First-principles data

## W<sub>4</sub>VB<sub>6</sub> in Cmmm, same cell size and shape as Ta<sub>4</sub>VB<sub>6</sub>
rev-vdW-DF2 results
calculated band gap E<sub>g</sub>: 0.00 eV

## VTaSiC<sub>3</sub> in P3m1
DFT (PBEsol) results
ΔH<sub>f</sub>: 0.10 eV/atom

## Rh<sub>3</sub>Ni<sub>3</sub>Ag<sub>2</sub>Al<sub>8</sub> in P4/mmm
HSEsol results
volume: 13.1 Å³/atom

## La<sub>2</sub>GeBr<sub>2</sub> in P-3m1, shear strain of +2.25% between the [1-100] and [11-20] directions
HSE06+D3 results
calculated band gap E<sub>g</sub>: 0.66 eV

## θ-Al2Cu in I4/mcm, -0.75% uniaxial strain along [100]
HSE06 hybrid DFT results
E<sub>strain</sub>: 0.400 meV per atom
stress along the uniaxial loading direction (positive for tension): -1.176 GPa

## BaSb<sub>2</sub>O<sub>6</sub> in C2/c
r2SCAN meta-GGA results
ΔH<sub>f</sub>: -2.10 eV/atom

## ScCoSiC in Pmc2<sub>1</sub>
r2SCAN+rVV10 results
volume: 13.5 Å³/atom

## VNi<sub>5</sub> in Cmmm, +3% axial strain along [001] at fixed cross-section
AM05 results
density of states N(E) averaged over approximately E<sub>F</sub> ± 0.2 eV: 1.113 states/eV per atom

## Ta<sub>2</sub>PdS<sub>6</sub> in C2/m
vdW-DF-C09 results
density of states N(E) averaged over approximately E<sub>F</sub> ± 0.2 eV: 0.144 states/eV per atom

## Ti2CrN3 in I4/mmm
DFT-LDA results
magnetization M: 0.30 Bohr magnetons per atom

## CoPd<sub>2</sub>Ni<sub>9</sub> in I4/mmm, I4/mmm configuration, 67% heteroatomic pairs
r2SCAN meta-GGA results
magnetization M: 0.77 Bohr magnetons per atom

## Ba4Pd in Pm-3m
HISS results
calculated band gap E<sub>g</sub>: 0.00 eV

## AlAgPtY3Mg3 in P-6
DFT (PBEsol) results
crystallographic density D<sub>x</sub>: 5.549 g/cc
mean nearest-neighbour distance: 2.835 Å
cell parameter a: 7.805 Å
lattice constant c: 3.798 Å
average nearest-neighbor distance at the 6-coordinate Ag site: 2.754 Å

## Rb2PtC6N6 in P-31m
AM05 results
remark: doubtful: it includes the strain energy of another functional's geometry
ΔH<sub>f</sub>: 0.08 eV/atom

## Ag<sub>2</sub>PdSe<sub>2</sub> in Cmc2<sub>1</sub>
PET-OMat-S (machine-learned potential) results
ΔH<sub>f</sub>: -0.15 eV/atom

## BaAg<sub>2</sub>AlTe<sub>4</sub> in I-42m, same cell size and shape as BaAg<sub>2</sub>AlSe<sub>4</sub>
HSE06 hybrid DFT results
calculated band gap E<sub>g</sub>: 0.00 eV

## Sr8CuN4 in R-3m
optPBE-vdW results
remark: doubtful: it includes the strain energy of another functional's geometry
ΔH<sub>f</sub>: -0.61 eV/atom

## PuGe<sub>3</sub> in P4/mmm
DFT (PBEsol) results
cell parameter a: 4.194 Å
lattice constant c: 4.130 Å
crystallographic density D<sub>x</sub>: 10.56 g/cc
mean nearest-neighbour distance: 2.943 Å
experimental value: PuGe3 (AuCu3 type, Pm-3m): density 10.07 g/cm³ (X-ray)

## Zr<sub>2</sub>CoNiPb<sub>2</sub> in P-4m2
r2SCAN meta-GGA results
crystallographic density D<sub>x</sub>: 9.870 g/cc
mean nearest-neighbour distance: 2.685 Å
cell parameter a: 4.399 Å
lattice constant c: 6.211 Å
average nearest-neighbor distance at the 4-coordinate Pb site: 2.693 Å

## Ta<sub>4</sub>AuC<sub>2</sub>Sb in P-6m2
PET-MAD-S 1.6 (machine-learned potential) results
softest optical mode frequency at q = 0 (negative if unstable): 40.67 cm-1

## Co2AlSi2 in P-3m1
LAK results
density of states N(E) averaged over approximately E<sub>F</sub> ± 0.2 eV: 0.294 states/eV per atom

## Y<sub>2</sub>Pt<sub>3</sub>PdSn<sub>2</sub> in P3m1
N12 results
density of states N(E) averaged over approximately E<sub>F</sub> ± 0.2 eV: 0.448 states/eV per atom

## Hf<sub>3</sub>PdCoNiAl<sub>3</sub> in P-6
LAK results
calculated band gap E<sub>g</sub>: 0.00 eV

## CaPbTl<sub>2</sub>Se<sub>2</sub>Br<sub>2</sub> in R3m
optB88-vdW results
harmonic average of the effective mass of holes over crystal directions: 0.383 m0